Simulation summary

hybrid DFT (HSE06) predicts that Pb$_3$ZrTi$_2$O$_9$ (Pm) has a calculated band gap of 3.50 eV.
DFT (PBE) predicts that 4H-germanium carbide (started as P63mc (form 1)) (remark: doubtful: it includes the strain energy of another functional's geometry) has a total-energy difference E − E_R$\bar{3}$m of -99.90 meV atom⁻¹.
DFT (PBE) gives PbSnS$_2$ (Cm) (-1.5% biaxial strain in the (010) plane) a mean atomic volume of 25.9 Å3/atom.
DFT (r2SCAN) predicts that ordered W$_{0.375}$Mo$_{0.625}$ (P2/m) (remark: doubtful) has a DOS within ~0.2 eV of E$_F$ of 0.466 states/eV per atom.
DFT (PBE) predicts that a sheet of MnP2GeSe6 has an electron affinity of 4.36 eV.
DFT (PBE) gives YSc$_4$N$_5$ (C2/m) a cell length a of 10.79 Å, a lattice parameter b of 3.253 Å, a unit-cell parameter c of 7.981 Å, a crystallographic density D$_x$ of 4.613 g/cm³, a mean nearest-neighbour (NN) spacing of 2.240 Å and an angle β between the conventional lattice vectors a and c of 119.5 °.
DFT (PBEsol) predicts that ordered Sn$_{0.2}$Si$_{0.8}$C (P3m1) (+0.75% biaxial strain in the (0001) plane) has a perpendicular strain ε$_⊥$ along the (0001) normal of -0.188 %.
SevenNet-0 (machine-learned potential) gives Na$_2$CoCrO$_4$ (P$\bar{3}$m1) (remark: without LO-TO splitting) a highest-frequency Γ mode without LO–TO splitting of 506 1/cm.
PBE+D3(BJ) predicts that Al$_2$AsPO$_8$ (P222) (-2.4% biaxial strain in the (100) plane) has a mean atomic volume of 14.0 Å3/atom.
WC gives yttrium monoaluminate (R32) (+2.4% uniaxial strain along [1-100], other dimensions held) (remark: doubtful) a directional harmonic mean hole mass ⟨1/m$_h$*⟩⁻¹ of 1.704 m_0.
DFT (r2SCAN) predicts that TiNb$_2$TaC$_4$ (P2/m) has a formation energy of -0.83 eV/atom.
DFT-LDA predicts that Pt2NiAg2Cu7 (Pmm2) (+2% biaxial strain in the (001) plane) has a mean atomic volume of 12.5 Å3/atom.
DFT (PBE) predicts that a sheet of CaCdCl$_4$ (+3% uniaxial strain in its plane, at right angles to a shortest lattice vector, other dimensions held) (remark: without LO-TO splitting) has a highest-frequency Γ mode without LO–TO splitting of 263 1/cm.
DFT (PBE) gives TaSiC2 (P63mc) a crystallographic density D$_x$ of 7.777 g/cm³, a mean nearest-neighbour (NN) spacing of 1.969 Å, a cell length a of 3.224 Å, a unit-cell parameter c of 11.06 Å and an average Ta-site bond length (4 nearest neighbors) of 2.087 Å.
DFT (r2SCAN) predicts that VNbO4 (P-421m) (spins alternating (100) planes) has a net magnetic moment μ of 0.00 μ_B/atom.
r²SCAN+rVV10 predicts that ordered PdSi$_{0.25}$Ge$_{0.75}$ (R3) has a calculated band gap of 0.00 eV.